First-principles data

Calculations on VHfO4 (Pmn2_1) with PET-OMat-S (machine-learned potential) yield an elastic Debye temperature of 393.6 K.
Calculations on ordered Mg0.25Zn0.75O (Pmm2) (pressurized to 5 GPa) with DFT (PBEsol) yield a lattice constant a of 3.202 Å, a lattice constant b of 6.381 Å, a lattice constant c of 4.484 Å, a density of 5.155 g/cm³, a mean distance to the nearest neighbour of 1.948 Å and a shortest distance from Mg to its first shell of neighbours of 1.937 Å.
With WC, we obtain for Ge2STe (Pm) a volume of 24.6 Å³/atom.
Calculations on BiCu2Sn (Pmmn) with DFT (PBE) yield a density of states within about 0.2 eV of the Fermi level of 0.387 states/eV per atom.
With DFT (PBE), we obtain for TiZrGe4O12 (C2) (remark: doubtful) a hole mass (harmonic mean over directions) of 2.535 m_e.
With vdW-DF, we obtain for α-Pt2Si ((110) plane strained biaxially by +1.2%) (remark: doubtful: the differences between the cells may be largely numerical noise or rounding) a lowest optical phonon at the zone centre (negative if imaginary) of 102.9 cm⁻¹.
Calculations on Al3AgNi (P3m1) ((0001) plane strained biaxially by +2.4%) with EAM (force field) (remark: doubtful: it relaxed to a cell whose proportions differ from the given one's by over 8%) yield a volume of 17.4 Å³/atom.
Calculations on Mo3NbO8 (C2/m) with DFT (PBEsol) yield a formation energy of -2.17 eV/atom.
Calculations on Ga2InAlO6 (P-3m1) with DFT (PBE) yield a bulk modulus of 180 GPa.
With SevenNet-l3i5 (machine-learned potential), we obtain for CoRu3Mo2 (Cm) (remark: without LO-TO splitting) a highest zone-center phonon frequency of 241 cm-1.
Calculations on Ga4CdMgO8 (F-43m) (uniaxial [110] strain of +1%) with DFT (PBEsol) yield an energy relative to the unstrained cell of 0.557 meV/atom and a uniaxial stress, positive in tension of 1.761 GPa.
Calculations on ZnMg2O3 (P3m1) (P3m1 ordering, 33% unlike pairs) with DFT-LDA yield a lattice constant a of 3.242 Å, a lattice constant c of 15.12 Å, a density of 3.909 g/cm³ and a mean distance to the nearest neighbour of 1.952 Å.